{"formula": "Co2BeZn", "sg": "#123", "xc": "r2SCAN", "net magnetization [μB/atom]": 0.64}
{"formula": "Ti3InGa2", "sg": "#51", "xc": "r2SCAN", "net magnetization [μB/atom]": 0.00}
{"formula": "BiZnAsO6", "sg": "#163", "xc": "r2SCAN", "net magnetization [μB/atom]": 0.00}
{"formula": "Ca2La2NiO7", "sg": "#7", "xc": "HSEsol", "net magnetization [μB/atom]": 0.00}
{"formula": "MnAl7Nb7WO32", "sg": "Pm", "xc": "r2SCAN0", "remark": "the magnetic order is undecided", "net magnetization [μB/atom]": 0.10}
{"formula": "Sr2Ga2Se5", "sg": "#33", "xc": "r2SCAN", "net magnetization [μB/atom]": 0.00}
{"formula": "HfTi2Ni2", "sg": "#12", "xc": "r2SCAN", "net magnetization [μB/atom]": 0.00}
{"formula": "Tl2GeO3", "sg": "#14", "xc": "r2SCAN", "net magnetization [μB/atom]": 0.00}
{"formula": "Rb2UBr6", "sg": "#14", "xc": "r2SCAN+U", "remark": "the magnetic order is undecided", "net magnetization [μB/atom]": 0.22}
{"formula": "BiCoO4", "sg": "#13", "xc": "r2SCAN+U", "net magnetization [μB/atom]": 0.00}
{"formula": "TcFe2Pd5", "sg": "#139", "xc": "r2SCAN", "net magnetization [μB/atom]": 0.00}
{"formula": "ZrRuB", "sg": "#51", "xc": "r2SCAN", "net magnetization [μB/atom]": 0.00}
{"formula": "Li3NbS4", "sg": "#215", "xc": "r2SCAN", "net magnetization [μB/atom]": 0.00}
{"formula": "YNiGe", "sg": "Pnma", "xc": "PBEsol", "net magnetization [μB/atom]": 0.00}
{"formula": "Tb4Zr2N5", "sg": "#156", "xc": "r2SCAN", "remark": "4f moments left out", "net magnetization [μB/atom]": 0.00}
{"formula": "ZrTi3O8", "sg": "#29", "xc": "r2SCAN", "net magnetization [μB/atom]": 0.00}